DFT results

[DFT (r2SCAN)] Sr3Bi9Ta7SiO36 (space group P1, no. 1): formation energy per atom = -2.5 eV per atom